First-principles data

Task: estimate the r2SCAN+rVV10 result for cerium-doped tetragonal-phase Hf$_{0.5}$Zr$_{0.5}$O$_{2}$ (P42/nmc), doping level 37.5% of cation sites (zero external stress, random alloy modelled by one Ce$_{12}$Hf$_{10}$Zr$_{10}$O$_{64}$ SQS).
Answer: average AIM (Bader) charge of Ce 2.41 e, average AIM (Bader) charge of Hf 2.73 e, average AIM (Bader) charge of Zr 2.69 e and average AIM (Bader) charge of O -1.30 e

Q: What does r2SCAN+rVV10 give for tetragonal (P42/nmc) Hf0.5Zr0.5O2 with Ce on 6.25% of the cation sites (clamped to the polar phase's (111) plane at -1% biaxial strain, in its own lowest orientation, one quasi-random Hf15Zr15Ce2O64 cell)?
A: The average AIM (Bader) charge of Ce is 2.42 e, the average AIM (Bader) charge of Hf is 2.74 e, the average AIM (Bader) charge of Zr is 2.70 e and the average AIM (Bader) charge of O is -1.35 e.

Task: estimate the r2SCAN+rVV10 result for the polar Pca2₁ phase of ZrO$_{2}$ with 6.25 cat.% Ce ((111) film, equibiaxial strain +1%, one SQS realization, cell contents Zr$_{30}$Ce$_{2}$O$_{64}$).
Answer: average AIM (Bader) charge of Ce 2.41 e, average AIM (Bader) charge of Zr 2.69 e and average AIM (Bader) charge of O -1.34 e

Q: What does r2SCAN+rVV10 give for tetragonal (P42/nmc) HfO2 with Ce on 12.5% of the cation sites (clamped to the polar phase's (111) plane at -2% biaxial strain, in its own lowest orientation, one quasi-random Hf28Ce4O64 cell) (remark: the tetragonal cell is distorted, and is tetragonal only on average)?
A: The average AIM (Bader) charge of Ce is 2.41 e, the average AIM (Bader) charge of Hf is 2.73 e and the average AIM (Bader) charge of O is -1.34 e.

Task: estimate the r2SCAN+rVV10 result for the polar Pca2₁ phase of ZrO$_{2}$ with 12.5 cat.% Ce ((111) film, equibiaxial strain +2%, one SQS realization, cell contents Zr$_{28}$Ce$_{4}$O$_{64}$).
Answer: average AIM (Bader) charge of Ce 2.41 e, average AIM (Bader) charge of Zr 2.69 e and average AIM (Bader) charge of O -1.33 e

Task: estimate the r2SCAN+rVV10 result for the polar Pca2₁ phase of HfO$_{2}$ with 6.25 cat.% Ce ((111) film, equibiaxial strain -1%, one SQS realization, cell contents Hf$_{30}$Ce$_{2}$O$_{64}$).
Answer: average AIM (Bader) charge of Ce 2.41 e, average AIM (Bader) charge of Hf 2.73 e and average AIM (Bader) charge of O -1.35 e